Computed values

Calculations on aluminum-doped CdTe (F-43m) with a dopant concentration of 4.5×10²⁰ atoms/cm³ (3.12% of the cadmium replaced) (periodic array of neutral dopants, at the undoped r2SCAN+rVV10 lattice, no spin-orbit coupling) with TASK on r2SCAN geometries (remark: not checked against measurements; the sampled k-points may miss some valleys) yield a Fermi level above the conduction band edge of 0.872 eV.
Calculations on MgZnO2 (Pmc2₁) with 1.56% Cl on the O site, 6.6×10²⁰ Cl atoms/cm³ (ordered alloy, periodic array of neutral dopants, site beside 2 Mg and 2 Zn, at the undoped r2SCAN lattice, site symmetry m, no spin-orbit coupling) with DFT (r2SCAN) (remark: not checked against measurements; another form is close in energy, and other methods may prefer it) yield a Fermi level above the conduction band edge of 0.743 eV.
With DFT (r2SCAN), we obtain for crystalline InGaZnO4 (R3m) containing 4.9×10²⁰ cm⁻³ of substitutional Ge on 4% of the Ga positions (crystal with Ga and Zn in separate layers, periodic array of neutral dopants, at the undoped r2SCAN lattice, no spin-orbit coupling) (remark: not checked against measurements) a Fermi level above the conduction band edge (undoped host with as many electrons in rigid bands) of 0.788 eV and a density of states at the Fermi level (undoped host with as many electrons in rigid bands) of 1.1e+21 per eV per cm³.
With DFT (r2SCAN), we obtain for wurtzite CdS (P63mc) with Al on 1.39% of the Cd sites (2.8×10²⁰ cm⁻³) (periodic array of neutral dopants, at the undoped r2SCAN+rVV10 lattice, no spin-orbit coupling) (remark: not checked against measurements) a Fermi level above the conduction band edge (undoped host with as many electrons in jellium) of 0.680 eV.